Computed values

Experiment gives CuZr (amorphous, metallic glass) a density of 7.33 g/cm³. r2SCAN meta-GGA gives B2 CuZr a mass per unit volume of 7.40 g/cm^3, an E_hull (compound itself excluded from the hull) of 46 meV per atom, a cohesion energy of 4.91 eV per atom and a density of states at the Fermi level of 0.52 per eV per atom.